Calculations on Ac2HgO2 (I4/mmm, No. 139) with r2SCAN+rVV10 yield a plasma energy ħω_p of 3.42 eV, a Fermi velocity v_F (rms) of 4.75 ×10⁵ m/s, a ρ_0λ product of 24.0 ×10⁻¹⁶ Ω m², a lowest Drude plasma frequency of 2.16 eV, a ħω_p (max) of 3.90 eV and a ρ × λ (best axis) of 19.0 ×10⁻¹⁶ Ω m².
Calculations on Sc6GaSn2 (P-62m, No. 189) with r²SCAN yield a V_zz(Ga) of -6.26 ×10²¹ V/m², a Ga-site field-gradient asymmetry parameter of 0.00, a Ga quadrupolar coupling magnitude of 25.9 MHz, a highest NQR transition frequency for Ga of 12.9 MHz, a V_zz(Sn) of 6.85 ×10²¹ V/m² and a Sn-site field-gradient asymmetry parameter of 0.00.